DFT results

Compound	Symmetry	Theory	Result	experimental value
ordered Ga0.8Al0.2P0.6As0.4	R3m	r2SCAN	theoretical density 4.281 g/cm^3; average nearest-neighbor distance 2.381 angstrom; cell parameter a 3.920 angstrom; unit-cell edge length c 47.97 angstrom; Ga-site bond length averaged over the 4 nearest neighbours 2.405 angstrom	-
HfAu4	I4/m	r2SCAN	theoretical density 18.01 g/cm^3; average nearest-neighbor distance 2.855 angstrom; cell parameter a 6.656 angstrom; unit-cell edge length c 4.024 angstrom; Hf-site bond length averaged over the 12 nearest neighbours 2.917 angstrom	-
TiV2WN4	P3m1	r2SCAN	theoretical density 8.759 g/cm^3; average nearest-neighbor distance 2.087 angstrom; cell parameter a 2.803 angstrom; unit-cell edge length c 10.86 angstrom; V-site bond length averaged over the 6 nearest neighbours 2.084 angstrom	-
K3Ag3Sb2	R-3m	r2SCAN	theoretical density 4.569 g/cm^3; average nearest-neighbor distance 3.082 angstrom; cell parameter a 6.149 angstrom; unit-cell edge length c 22.79 angstrom; d_avg (K site to first-shell neighbours) 3.847 angstrom	-
Mg6HgO7	R-3m	r2SCAN	theoretical density 5.466 g/cm^3; average nearest-neighbor distance 2.126 angstrom; cell parameter a 3.015 angstrom; unit-cell edge length c 53.06 angstrom; Hg-site bond length averaged over the 6 nearest neighbours 2.427 angstrom	-
wurtzite MgS	-	r2SCAN	theoretical density 2.073 g/cm^3; average nearest-neighbor distance 2.446 angstrom; cell parameter a 4.022 angstrom; unit-cell edge length c 6.446 angstrom; average distance from S to its 4 nearest neighbors 2.448 angstrom	MgS (cubic, Fm-3m): density = 2.68 g/cm³ (theoretical density)
K3TeO3F3	R3	r2SCAN	theoretical density 3.395 g/cm^3; average nearest-neighbor distance 2.145 angstrom; cell parameter a 6.274 angstrom; d_avg (K site to first-shell neighbours) 2.933 angstrom	-
SnHg3ZnS5	R3m	r2SCAN	theoretical density 6.061 g/cm^3; average nearest-neighbor distance 2.512 angstrom; cell parameter a 4.091 angstrom; unit-cell edge length c 53.66 angstrom; Sn-site bond length averaged over the 4 nearest neighbours 2.807 angstrom	-
cubic ZnO2	-	r2SCAN	theoretical density 5.558 g/cm^3; average nearest-neighbor distance 1.695 angstrom; cell parameter a 4.882 angstrom; Zn-site bond length averaged over the 6 nearest neighbours 2.101 angstrom	density = 5.5 g/cm³ (298 K), a = 4.871 Å (cubic, X-ray diffraction)
SbInSe2Te	Cm	r2SCAN+D3(BJ)	theoretical density 6.117 g/cm^3; average nearest-neighbor distance 2.792 angstrom; cell parameter a 19.78 angstrom; unit-cell edge length b 4.058 angstrom; unit-cell edge length c 7.115 angstrom; lattice parameter β (conventional cell) 96.86 deg	-
La3Zn3SiGe2	R32	r2SCAN	theoretical density 6.302 g/cm^3; average nearest-neighbor distance 2.718 angstrom; cell parameter a 7.358 angstrom; unit-cell edge length c 13.26 angstrom; average distance from Si to its 3 nearest neighbors 2.415 angstrom; average distance from Ge to its 3 nearest neighbors 2.472 angstrom	-
YLu3Zr2P6	Amm2	r2SCAN	theoretical density 6.703 g/cm^3; average nearest-neighbor distance 2.693 angstrom; cell parameter a 5.456 angstrom; unit-cell edge length b 5.457 angstrom; unit-cell edge length c 16.35 angstrom; average distance from Y to its 6 nearest neighbors 2.745 angstrom	-